Computed values

With PBE+D3(BJ), we obtain for a 2D sheet of Ga1 In1 S1 Se1 [R3m] (4 ML) a mean distance to the nearest neighbour of 2.512 Å, a height between the outermost atoms of 29.20 Å and a mean spacing of the layers of 8.053 Å.
With revPBE, we obtain for B1 N2 Na3 [P21/c] a theoretical widest gap near the Fermi level of 1.978 eV and a theoretical gap between filled and empty levels of 1.978 eV.